DFT results

* barium iron niobate in #123, Pb_Ba center, 1/6 substitution: DFT (PBEsol) (remark: not the ground state) a-axis length 3.982 Å, c lattice constant 8.170 Å, mean distance between the dopant and its 12 nearest neighbours 2.870 Å, relative change in volume per atom -0.573 %